## Ba₂Nd₂Cd₂H [I4/mmm]
r2SCAN+rVV10 results
{001} Wulff area fraction: 44 %